SiO2, recoiling Si atom, α-quartz structure, bonded to 4 O, 180-atom cell at 0 K, kicked about 3° off [10-10], 50° from pointing at a bonded neighbour, on a line that passes 1.0 Å from the O atom 4.0 Å ahead by r²SCAN molecular dynamics (remark: this method missed its lab check in oxides; from the kinematics of one head-on collision with a free atom) => kinematic threshold energy Eth of incident Xe ions for any lasting lattice damage 58.9 eV, electron beam energy threshold for any lasting displacement damage 331 keV
dimerized Si(100) (2×1) fully covered by OH/H pairs, one per dimer, with the OH groups in line along one side of the row, Ti atom (in C4H12O4Ti; bonded to 4 O, and to O of the surface) of reacted Ti(OMe)4 (turned into C4H13O5Ti (with OH from the slab, on Si)), 0.85 nm⁻² coverage by r²SCAN+rVV10 (remark: the surface is metastable, as it has a lower form; other products may be lower) => length of the shortest titanium–oxygen bond 1.79 Å, distance from Ti to its farthest bonded O neighbor 2.16 Å, r(Ti_ads–O_surf) 1.93 Å, vertical position with respect to the top non-H surface atom prior to adsorption 1.7 Å
the gas-phase reaction TiCl3(NMe2) → TiCl3 + NMe2 by a collision-limit estimate on ωB97M-V//PBE0-D3(BJ) (remark: not checked against measurements; unsure, as CCSD(T) disagrees) => log10 k∞ (s⁻¹), upper bound, 400 °C -2.4
solid Fe(C11H16O2)(CO)3 (C11H16O2 has SMILES CC(C)(C)C(=O)OC1=CC=CCC1), crystal of discrete molecules packed in P21/c, 4 f.u. in the primitive cell by rev-vdW-DF2 => calculated density 1.513 g/cc, length of the crystallographic unique axis 6.344 Å
InP, antisite In on the P sublattice, charge 0, spin 1, about C3v symmetry, nucleus: In with 3 P at 2.56 to 2.57 Å and 1 In at 2.65 Å, 2.65 Å from the atom with the most spin by r²SCAN on HSE06 geometries (remark: the isotropic part lacks core polarization; in a test radical the isotropic part was over 25% off the all-electron value) => ¹¹⁵In isotropic hyperfine constant -107 MHz, anisotropic ¹¹⁵In hyperfine interaction constant b (A∥ = a + 2b) -1.81 MHz
AlN, vacancy on the Al sublattice adjacent to a Sc substitutional on Al, spin state with total moment 3 μB for defect charge 0 and 2 μB for defect charge -1 by DFT-r2SCAN (remark: the spin is unsure; such values missed their lab check) => reorganisation energy λ for q = 0, starting at the q = -1 equilibrium geometry 0.51 eV, Huang–Rhys factor in charge state 0, starting from the geometry of charge state -1 11, effective harmonic phonon energy of the q = 0 potential energy curve in the 0/-1 configuration coordinate diagram 35 meV, reorganisation energy λ for q = -1, starting at the q = 0 equilibrium geometry 0.57 eV, Huang–Rhys factor in charge state -1, starting from the geometry of charge state 0 11, effective harmonic phonon energy of the q = -1 potential energy curve in the 0/-1 configuration coordinate diagram 39 meV
oxygen vacancy with incorporated fluorine near the interface between amorphous HfO2 and the amorphous InGaZn4O7 beneath it, 1.0 Å deep in a-HfO2, measured from interface 1 by DFT-r2SCAN (remark: one site in one model; the defect moves or rebonds away from this site; a lower structure may be missing; not checked against measurements) => binding energy versus interstitial F 4.1 Å into amorphous HfO2, positive if bound, p-type limit with EF at the a-InGaZn4O7 VBM 0.35 eV
SiH2F* → SiHF* + H* on the Ni/Si-terminated NiSi(010) surface (lattice parameters b < a < c) by rev-vdW-DF2 (remark: the saddle has no imaginary mode on a rigid slab; the barrier may be too low, as DFT didn't follow the whole path) => Si-H separation at the saddle point for the dissociating bond 2.86 Å, net charge on the adsorbate at the saddle point (Bader partitioning) -0.78 e, ZPE difference between transition state and initial state 0.02 eV
cubic Y2O3 (Ia-3), Al on Y's site next to a vacancy of O, charge +1, spin 1/2, on the Y site with 6 O at a mean 2.28 Å, about C1 symmetry, nucleus: Y with 5 O at 2.21 to 2.37 Å, with the most spin by r²SCAN on HSE06 geometries (remark: hardly checked against measurements for such a metal; the orbital term is left out, and may be large; the isotropic part lacks core polarization) => A_iso(⁸⁹Y) -88.9 MHz, ⁸⁹Y dipolar hyperfine coupling constant T (A∥ = A_iso + 2T) -6.65 MHz
amorphous In-Ga oxide (In:Ga = 2:1), In atom (with a share of the trapped electrons; neighbours O at 2.13, 2.17, 2.24 and 2.40 Å; nearest metal Ga at 2.99 Å; 4.08 Å from the defect) at interstitial H (charge -1; as a hydroxyl; nearest metals In at 2.4 Å, In at 2.5 Å, In at 2.5 Å, In at 2.9 Å and Ga at 3.2 Å) by DFT-r2SCAN (remark: not checked against measurements; a learned potential made the glass; it may ionize in a larger cell; metals trap two of the electrons, and in HSE06 such forms are almost never as stable as charge +1; includes a lasting rearrangement of the glass; without the cell's charged background, about 0.2 eV higher per unit of positive charge; with the core hole its sign may differ) => initial-state In 1s binding energy relative to the average for indium in the defect-free film 0.00 eV, initial-state In 1s core-level shift (CLS) from the same atom's binding energy in the pristine structure 0.13 eV
e⁻ + SnCl3(hexafluoroacetylacetonate) → SnCl3 + rearranged hexafluoroacetylacetonate⁺ + 2 e⁻ in the gas phase, hfac: hexafluoroacetylacetonato by PBE0-D3(BJ)//ωB97X-D3(BJ) (remark: not checked against measurements) => 0 K thermochemical threshold energy 12.96 eV
monoclinic HfO2 (No. 14), Sn substitutional on Hf adjacent to a C substitutional on O, O site with 4 Hf ligands, mean bond length 2.20 Å, net spin moment 2 μB when the charge is 0 and 1 μB when it is -1, metastable geometry at charge 0 by DFT-HSE06 (remark: one charge is never the lowest (negative U); such energies were too low in their lab check) => vertical emission energy for radiative electron capture at charge state 0 2.10 eV, E_opt (vertical), electron photoionization to the conduction band from charge -1 4.08 eV
hydroxyl-covered (0001) face of alpha-Al2O3 bearing 15.3 bridged OH groups per square nanometre, O atom (in AlHO; bonded to H and Al) of the adsorbed product of the step (O)2AlMe* + H2O → (O)2Al(OH)* + CH4 (earlier: AlMe3 monomer binds at O-H and loses Me as CH4, then the grafted group loses Me as CH4 to another O-H), 0.73 nm⁻² coverage by HSE06 ΔSCF on r²SCAN+rVV10 geometries (remark: not checked against measurements; the product may have lower forms) => XPS chemical shift of O 1s vs. O bonded to 2 H in H2O(g) -4.19 eV
one Cr atom on free-standing pristine monolayer MoS2 in the 1H phase, under 2% biaxial tension, as-landed position, N_sheet = 81 with PBC by r²SCAN+rVV10 (remark: the spin state depends on the k-mesh) => absolute HOMO level on the vacuum scale, atom side -4.40 eV, bottom empty electronic level, measured from the vacuum level on the side where the atom sits -4.28 eV
InAlP2 (No. 115), B at an interstitial site, atoms exchanged with reservoirs of the pure elements by r²SCAN with HSE06 band edges (remark: a lower state may be missing; not checked against measurements) => formation energy with the Fermi level at midgap 3.63 eV, favoured charge state with the Fermi energy at the middle of the band gap 1 e
hydroxylated β-Ga2O3(010), with 5.8 terminal OH and 5.8 bridging OH per nm², after adsorbing 5.8 HF per nm², reaction HF(g) → HF(surface, split or whole), 1.37 nm² cell by RPBE//r²SCAN+rVV10 (remark: not checked against measurements; the starting surface has a lower form) => mean reaction energy between zero coverage and this coverage -0.72 eV, mean differential reaction energy over the coverage step from 4.4 per nm² to this coverage -0.67 eV